Computed values

AlAs (F-43m), primary knock-on aluminum atom, PKA bonded to 4 As, 144-atom supercell, T = 0 K, recoil about 3° off [-1-1-1] and 68° from the direction to a bonded neighbor, impact parameter 2.1 Å with the As atom 4.2 Å ahead, single trajectory at a PKA energy of 9.09 eV by r2SCAN molecular dynamics -> number of vacant Al sites left 1, number of vacant As sites left 0.00, number of atoms left out of place (interstitial, shifted or on another element's site) 1, number of atoms that took a like atom's site 0.00, final distance of the struck atom from its site 4.8 Å